DFT results

Crystal	Space group	Case	Theory	Remark	net magnetic moment μ [μB per atom]	experimental value
Co2FeAl	Fm-3m	-1% biaxial strain in the (001) plane	LDA (VWN)	-	1.21	unstrained Co2FeAl (Fm-3m): saturation moment per atom 1.32 μB (low temperature compared to Tc, SQUID magnetometry)
CsNdS2	P63/mmc	under biaxial strain of +3% in the (0001) plane	WC	-	0.75	-
LaCo2SiAs	I4mm	-	r2SCAN+rVV10	-	0.33	-
Ca2FeO3	P-3m1	-	PBEsol+SOC	-	0.67	-
Hf2O8RuTi	Cmmm	in the Hf2ZrTiO8 lattice	PBEsol	-	0.17	-
MoS4Te	P2/m	under biaxial strain of +2% in the (100) plane	optB88-vdW	-	0.33	-
FeMnSnV	F-43m	in the TaMnFeSn lattice	r2SCAN	doubtful	1.02	-
full-Heusler AlMnNi2	-	-	LDA	-	0.99	-
FeRbSe2	C2/c	-	PBEsol+SOC	-	0.00	-
AgNi2S4V	P-42m	uniaxially strained by -1.2% along [110]	OFR2	-	0.24	-
YMnSi	P4/nmm	-	HSE06	-	1.27	-
B2 MnPd	Pm-3m	biaxially strained by +2% in the (110) plane, cell otherwise fixed	mBEEF	not the ground state	2.34	-
As2CuMn2O8	P-1	in the CuZn2As2O8 lattice	TPSSh	-	0.85	-
Sc3Mn2Pd	P4/mmm	-	r2SCAN	-	1.08	-
AlCo2NiPt2	P4mm	-	HSE06	-	0.69	-
NaRuF6	R-3	-1% biaxial strain in the (0001) plane	PBEsol	doubtful: it relaxed to a cell whose proportions differ from the given one's by over 8%	0.38	-
Cl6CsMoNa	P312	biaxially strained by +2.4% in the (0001) plane, cell otherwise fixed	r2SCAN+rVV10	-	0.22	-
Co4NiSc5	P4/mmm	uniaxially strained by +1.6% along [100]	HSE06	doubtful: the cells may be in different spin or electronic states, so their differences needn't come from the stated change	0.14	-
TaFe2Ni	P4/mmm	at 2.5 GPa	AM05	-	0.65	-
Al4CoPtRh2	R-3m	-	OFR2	-	0.18	-
Co2FePt	P4/mmm	-	r2SCAN+SOC	-	1.79	-
AlCo2Si	Fm-3m	under biaxial strain of -0.8% in the (110) plane	PBEsol	-	0.28	-
Fe3InSn2	P6/mmm	-	LDA (VWN)	not the ground state	0.81	-
Cl2F2KTi	P4/mmm	-	N12-SX	-	0.17	-